Simulation summary

| formula | case | theory | remark | result |
|---|---|---|---|---|
| AB-type thermal ALD of NiSi (A = Ni(acac)2, B = Si3H8) on the Ni,Si-terminated NiSi(111) surface | doses: 10 Pa for 2 s then 100 Pa for 10 s, with 5 s purges, acac: acetylacetonate | a mean-field microkinetic model on rev-vdW-DF2 (worse than guessing on published processes) | this model missed its lab check; growth from the precursor alone may be false; the model has no sink for the precursor's carbon, so any that stays limits growth; saturation is unsure, as dense layers rebuild the surface; no growth of NiSi, with solid SiO2 favoured; that may be false, as this functional puts deposition too far uphill; not yet steady | net Ni growth per cycle (400 °C) 0.00 atoms/nm²; net Si growth per cycle (400 °C) 0.00 atoms/nm² |
| fluorinated bixbyite In2O3(111), with 3.4 F per nm² | reaction In* + F* + Hacac(g) → In(acac)* + HF(g) at a top In atom (originally bonded to 3 O and 3 F), 1.78 nm² cell | r2SCAN+rVV10 | not checked against measurements; a state may be metastable | reaction energy of the ligand's uptake -0.32 eV |